At the DFT-PBEsol level, the (010) surface of AgInZrTe3 (P21/m) (10.2 Å film) shows a mean NN distance of 2.815 Å, a vertical distance between the film's topmost and bottommost nuclei of 10.02 Å and a shortest interatomic distance d_min of 2.654 Å.
According to WC, an Au substitutional on Ni (AuNi) (next to 4 C) in CsNiC2N2Cl (I4/mmm, no. 139) (1 of 4 replaced) (remark: doubtful) has a net magnetic moment of the simulation cell (spin only) of 3 Bohr magnetons.
According to r2SCAN+rVV10, a neutral Na vacancy (site 1 of 2) in Na2NiPbO4 (P2/m) (32-atom cell) has a net magnetic moment of the simulation cell (spin only) of 7 Bohr magnetons and a maximum local spin moment of 1.647 Bohr magnetons.
At the DFT-r2SCAN level, Ta6Cu3Pd (Amm2, no. 38) shows an electronic density of states near the Fermi level (within about 0.4 eV) of 0.588 states/eV per atom and a ΔE_mix vs. I4/mmm Ta3Pd2 and I4/mmm Ta3Cu2 of -14.73 meV per atom.
According to HSE06+D3(BJ), an ultrathin sheet of TaW2S6 (Cm, no. 8) (1 ML) has a theoretical energy band gap of 0.0 eV.
At the DFT-PBEsol level, the (001) surface of Li2O (P42/mnm, no. 136) (t_film = 13.8 Å) shows a γ_surf of 1.2 J m-2.
According to DFT-HSE06, the (101) surface of ZrBi (P4/nmm) (13.4 Å film) has a theoretical energy band gap of 0.0 eV.
At the DFT-PBEsol level, Ga substituting for Si (4-fold site) in PuPt2Si2 (P4/nmm) (25% Ga) (remark: not the ground state) shows an electronic density of states near the Fermi level (within about 0.4 eV) of 1.787 states/eV per atom, an electron spin polarization in an energy window around EF of 70.45 %, a net magnetic moment of the simulation cell (spin only) of 10.57 Bohr magnetons and a maximum local spin moment of 4.936 Bohr magnetons.
At the DFT-r2SCAN level, an Al substitutional on Ge (AlGe) in Sc4GeS2 (P21/m, no. 11) (1 of 4 replaced) shows a ΔE_sub of 1.4 eV.
At the PET-OMAD-S (machine-learned potential) level, the (110) surface of La4YSe5 (I4/mmm, no. 139) (t_film = 6.0 Å) shows a γ_surf of 0.5 J m-2.
According to DFT-r2SCAN, a (110) thin film of Co4Cu (roughly 12 Å in thickness, a {210} face of the cubic parent, outermost cobalt substituted with ruthenium) has a total magnetic moment per atom of 1.5 μB/atom.
According to MACE-MPA-0 (machine-learned potential), FeCo5 (P4/mmm, no. 123) has an atomic volume of 11 A^3/atom.
According to MACE-MPA-0 (machine-learned potential), the (100) surface of Ba2AgSbO6 (I4/m, no. 87) (t_film = 11.2 Å) has a γ_surf of 0.7 J m-2.
At the DFT-r2SCAN level, Ag4Hg2Sn2SeS7 (P1) shows an atomic volume of 25 A^3/atom.
According to DFT (LDA), CaY2Se4 (Imma, no. 74) has a directional harmonic mean hole mass ⟨1/mh*⟩⁻¹ of 0.595 m0.
According to HSE12s, the (110) surface of W4Mo4Cr (Fmmm, no. 69) (t_film = 8.0 Å) has a WF of 4.1 eV.